Calculated properties

SnSi5 (P3m1), Sb substitutional on Si (site 3 of 5), 1 in 20 by HSE03 (remark: doubtful: the step to a band edge, which was taken from another method's bands, may not hold here) → theoretical ε(lowest unoccupied) − ε(highest occupied) 0.000 eV
In2PAs (Pmm2) by DFT-PBE → theoretical ε(lowest unoccupied) − ε(highest occupied) 0.000 eV
CuAu-I-type Ga2SbAs, Se substitutional on Sb, 1 in 8 by PBE+D3(BJ) → theoretical ε(lowest unoccupied) − ε(highest occupied) 0.000 eV
alpha-strontium disilicide, neutral interstitial B, 24-atom cell by DFT-PBEsol → theoretical ε(lowest unoccupied) − ε(highest occupied) 0.000 eV
PbSnSeTe (R3m), Bi substitutional on Sn, 1 in 7 by DFT-r2SCAN → theoretical ε(lowest unoccupied) − ε(highest occupied) 0.000 eV
Li2VAlO4 (Pmmn) by PBE0 → theoretical ε(lowest unoccupied) − ε(highest occupied) 3.457 eV, largest local magnetic moment (spin contribution) 1.462 μ_B
C40 tungsten silicide, N substitutional on Si, 5.56% N by WC → theoretical ε(lowest unoccupied) − ε(highest occupied) 0.000 eV
SnSi7C8 (R3m), B substitutional on C (site 7 of 8), 12.5% B by DFT-PBEsol → theoretical ε(lowest unoccupied) − ε(highest occupied) 0.000 eV
W3MoSe4Te4 (Pm), neutral Te vacancy (site 2 of 4), 24-atom cell by rVV10 → theoretical ε(lowest unoccupied) − ε(highest occupied) 0.000 eV
MgCdZnO3 (P3m1), Cu substituting for Mg, under -1% of biaxial strain in the (0001) plane, 1 in 4 by DFT-PBEsol (remark: doubtful: the cell's symmetry or starting geometry may have kept it from a lower structure) → theoretical ε(lowest unoccupied) − ε(highest occupied) 0.000 eV
GeS (R3m), neutral Ge vacancy, 32-atom cell by DFT-PBEsol → theoretical ε(lowest unoccupied) − ε(highest occupied) 0.000 eV
Na5AuO2S (P4/mmm), Pb substitutional on Au, 1 in 4 by PBE0@PBE → theoretical ε(lowest unoccupied) − ε(highest occupied) 1.744 eV, total spin moment per cell 1 μ_B, largest local magnetic moment (spin contribution) 0.112 μ_B
TiS3 (P21/m), P substituting for S (site 2 of 3), 1 in 24 by r²SCAN+D3(BJ) → theoretical ε(lowest unoccupied) − ε(highest occupied) 0.000 eV
GeSb2S2Te2 (R3m) by DFT (LDA) → theoretical ε(lowest unoccupied) − ε(highest occupied) 0.000 eV
In6Ga2PAs7 (Pm), neutral Li interstitial, 32-atom cell by rVV10 → theoretical ε(lowest unoccupied) − ε(highest occupied) 0.000 eV
magnesium tetrahydroaluminate, Cd substitutional on Al in a sheet, 1 in 8 by DFT-HSE06 → theoretical ε(lowest unoccupied) − ε(highest occupied) 2.783 eV, largest local magnetic moment (spin contribution) 0.328 μ_B
CdHgSSe (P3m1), Sb substitutional on Se, 1 in 9 by DFT-PBEsol (remark: doubtful: the moment doesn't fit the electron count, so bands are partly filled on this k-mesh) → theoretical ε(lowest unoccupied) − ε(highest occupied) 0.000 eV
Mg2GeSiO6 (R3), Ga substitutional on Si, 1 in 4 by B3LYP → theoretical ε(lowest unoccupied) − ε(highest occupied) 0.000 eV, total spin moment per cell 1 μ_B, largest local magnetic moment (spin contribution) 0.098 μ_B
PbHfO3 (Pbam), In substituting for Pb (4-fold site), 1 in 8 by DFT-PBE → theoretical ε(lowest unoccupied) − ε(highest occupied) 0.045 eV
TiSnS4 (Imma), Sb substituting for Sn, 1 in 6 by DFT-PBEsol → theoretical ε(lowest unoccupied) − ε(highest occupied) 0.000 eV
InGa2PAs2 (P3m1), Si substituting for Ga (next to 1 As and 3 P), 25% Si by DFT-PBE → theoretical ε(lowest unoccupied) − ε(highest occupied) 0.000 eV
In2Al2SbPAs2 (Pm), Mg substituting for In (next to 1 As, 1 P and 2 Sb), 25% Mg by DFT (LDA) → theoretical ε(lowest unoccupied) − ε(highest occupied) 0.000 eV
Mo4S3Te5 (P3m1), neutral interstitial O, 36-atom cell by rev-vdW-DF2 → theoretical ε(lowest unoccupied) − ε(highest occupied) 0.017 eV
Al3InGa2N6 (P1), Mn substitutional on Al (site 2 of 3), 1 in 9 by HSEsol → theoretical ε(lowest unoccupied) − ε(highest occupied) 1.612 eV, total spin moment per cell 4 μ_B, largest local magnetic moment (spin contribution) 3.265 μ_B
Sr2CaTeO6 (P21/c), N substitutional on O (site 3 of 3), 4.17% N by HSE06@PBE → theoretical ε(lowest unoccupied) − ε(highest occupied) 2.315 eV, total spin moment per cell 1 μ_B, largest local magnetic moment (spin contribution) 0.269 μ_B
WMoS3Te (P3m1) by optB88-vdW → theoretical ε(lowest unoccupied) − ε(highest occupied) 0.000 eV
In2CS (P3m1), Sn substitutional on In (4-fold site), under +1% of biaxial strain in the (0001) plane (on the ordered crystal's own axes), 25% Sn by DFT-HSE06 (remark: doubtful: the moment doesn't fit the electron count, so bands are partly filled on this k-mesh) → theoretical ε(lowest unoccupied) − ε(highest occupied) 0.000 eV, total spin moment per cell 0.613 μ_B, largest local magnetic moment (spin contribution) 0.147 μ_B
HfPdSi (Pnma), Zn substitutional on Pd, 1 in 8 by DFT-PBEsol → theoretical ε(lowest unoccupied) − ε(highest occupied) 0.000 eV
marcasite-type ruthenium diantimonide (Pnnm), neutral Sb-on-Ru antisite defect, under -2.4% of biaxial strain in the (001) plane, 24-atom cell by rSCAN → theoretical ε(lowest unoccupied) − ε(highest occupied) 0.000 eV
Ba2SrP2O8 (R-3m), neutral Ba vacancy, 26-atom cell by PBE0 (remark: doubtful: the k-mesh, or the interpolation on it, may be too coarse) → theoretical ε(lowest unoccupied) − ε(highest occupied) 0.000 eV
SiGe5N8 (Cc), C substituting for N (site 6 of 8), 1 in 16 by HSE06@PBE → theoretical ε(lowest unoccupied) − ε(highest occupied) 2.578 eV, total spin moment per cell 1 μ_B, largest local magnetic moment (spin contribution) 0.252 μ_B
In2GaP3 (P3m1), Pb substitutional on In (site 2 of 2), 1 in 8 by PW91 → theoretical ε(lowest unoccupied) − ε(highest occupied) 0.000 eV